Simulation summary

Pb8SeS5Te2 (Fmm2) by DFT (r2SCAN) (remark: doubtful: the cell's symmetry or starting geometry may have kept it from a lower structure) -> mixing energy relative to Pb4Se3Te and Pb4S3Te in the Fmmm structure 4.086 meV atom⁻¹